Simulation summary

r²SCAN gives the (001) surface of iron metagermanate clinopyroxene (C2/c) (7.5 Å thick film) a largest single-site spin moment (m_max) of 3.541 μ_B.

GGA-PBEsol gives the (100) surface of Co2AgCu (I4/mmm) (5.3 Å thick film) a largest single-site spin moment (m_max) of 1.869 μ_B.

HSE06+D3(BJ) predicts that ordered Hf0.75Ti0.25Br2.5I0.5 (Cm) has a largest single-site spin moment (m_max) of 1.542 μ_B.

r²SCAN gives Li8Mn4Br15Cl (Imm2) a largest single-site spin moment (m_max) of 4.608 μ_B.

r²SCAN gives the (010) surface of LiFeAl2O6 (C2/m) (8.4 Å thick film) (remark: not the ground state) a largest single-site spin moment (m_max) of 2.547 μ_B.

r2SCAN-L predicts that K2CuNiF6 (I4/mmm) (remark: doubtful) has a largest single-site spin moment (m_max) of 1.538 μ_B.

r2SCAN+D3(BJ) predicts that a two-dimensional crystal of Mg2VBr6 (C2/m) (layer count 2) has a largest single-site spin moment (m_max) of 2.664 μ_B.

GGA-PBEsol predicts that the (110) surface of HfCrFeAl (F-43m) (4.3 Å thick film) has a largest single-site spin moment (m_max) of 2.513 μ_B.

vdW-DF2 gives a neutral As-on-Fe antisite defect in skutterudite PrFe4As12 (cell size N_atoms = 34) a largest single-site spin moment (m_max) of 2.141 μ_B.

HSE gives Ta2VPd9 (P4/mmm) (remark: not the ground state) a largest single-site spin moment (m_max) of 2.499 μ_B.

HSEsol gives the (001) surface of Hf2CrN3 (I4/mmm) (6.6 Å thick film) a largest single-site spin moment (m_max) of 3.057 μ_B.

LDA+U predicts that vanadium oxydifluoride (VOF2) (Pnn2) has a largest single-site spin moment (m_max) of 1.032 μ_B.